Calculated properties

## Ge13S26Se53Te8 glass
r²SCAN+rVV10 results
remark: a learned potential made the glass
harmonic heat capacity (100 K): 0.232 J/(g K)
harmonic heat capacity (150 K): 0.281 J/(g K)
harmonic heat capacity (200 K): 0.307 J/(g K)
harmonic heat capacity (250 K): 0.323 J/(g K)
harmonic heat capacity (300 K): 0.332 J/(g K)
harmonic heat capacity (400 K): 0.342 J/(g K)

## Si0.56Mg0.44OxNy glass (N/(N+O) = 0.48)
r²SCAN+rVV10 results
remark: a learned potential made the glass
harmonic heat capacity (500 K): 1.01 J/(g K)
harmonic heat capacity (600 K): 1.07 J/(g K)

## amorphous Ni32Fe30Ta20P18
r²SCAN results
remark: a learned potential made the glass
harmonic heat capacity (100 K): 0.179 J/(g K)
harmonic heat capacity (150 K): 0.236 J/(g K)
harmonic heat capacity (200 K): 0.267 J/(g K)
harmonic heat capacity (250 K): 0.284 J/(g K)
harmonic heat capacity (300 K): 0.295 J/(g K)
harmonic heat capacity (400 K): 0.306 J/(g K)

## SiOxNy glass (N/(N+O) = 0.87)
r²SCAN+rVV10 results
remark: a learned potential made the glass
harmonic heat capacity (100 K): 0.158 J/(g K)
harmonic heat capacity (150 K): 0.308 J/(g K)
harmonic heat capacity (200 K): 0.450 J/(g K)
harmonic heat capacity (250 K): 0.577 J/(g K)
harmonic heat capacity (300 K): 0.685 J/(g K)
harmonic heat capacity (400 K): 0.847 J/(g K)